Calculated properties

trigonal NbTaCN (space group P3m1) (+1.5% [0001] uniaxial strain) was studied in DFT-LDA, where its density of states within about 0.2 eV of the Fermi level equals 0.584 states/eV per atom and its mean Fermi velocity equals 3.788 10⁵ m/s.
Within GGA-PBEsol, tetragonal BiLaSr2O6 (space group P4/mmm) (remark: doubtful) is found to have a density of states within about 0.2 eV of the Fermi level of 0.245 states/eV per atom.
An isolated sheet of SnHfS2Se2 was studied in rev-vdW-DF2, where its density of states within about 0.2 eV of the Fermi level equals 0.227 states/eV per atom.
Within GGA-PBEsol, rhombohedral CuCo (space group R-3m) is found to have a density of states within about 0.2 eV of the Fermi level of 0.993 states/eV per atom, a mean Fermi velocity of 3.383 10⁵ m/s, a spin polarisation near the Fermi level of -65.66 %, a largest spin moment on one atom of 1.567 μB and an energy relative to the P2/m structure of 4.25 meV/atom.
rhombohedral Pd6CoPt (space group R-3m) was studied in WC, where its density of states within about 0.2 eV of the Fermi level equals 1.398 states/eV per atom, its spin polarisation near the Fermi level equals -30.42 % and its largest spin moment on one atom equals 2.160 μB.
Within r²SCAN, Nb3MoN4 (space group Pmm2) is found to have a density of states within about 0.2 eV of the Fermi level of 0.256 states/eV per atom.
hexagonal ThSi (thorium monosilicide) (space group P6_3/mmc) (wurtzite input cell) was studied in GGA-PBEsol, where its density of states within about 0.2 eV of the Fermi level equals 0.417 states/eV per atom, its mean Fermi velocity equals 2.689 10⁵ m/s and its energy relative to the Pnma structure equals 625.0 meV/atom.
Within r²SCAN, orthorhombic NiCoSi2 (space group Pmn2_1) is found to have a density of states within about 0.2 eV of the Fermi level of 0.308 states/eV per atom.
Within GGA-PBE, tetragonal FeSb2 (iron diantimonide) (space group I4/mcm) (+1% [001] uniaxial strain) is found to have a density of states within about 0.2 eV of the Fermi level of 0.821 states/eV per atom and a largest spin moment on one atom of 1.749 μB.
Within GGA-PBE, HfAl (space group P-6m2) (on the lattice of TiAl) is found to have a density of states within about 0.2 eV of the Fermi level of 0.955 states/eV per atom and a mean Fermi velocity of 4.136 10⁵ m/s.
cubic TaHgPb3P4 (space group P-43m) (P = 8 GPa) was studied in r²SCAN, where its density of states within about 0.2 eV of the Fermi level equals 0.388 states/eV per atom.
SrCuOS (space group Pm) (-1% uniaxial strain along [100]) was studied in RPBE, where its density of states within about 0.2 eV of the Fermi level equals 0.374 states/eV per atom.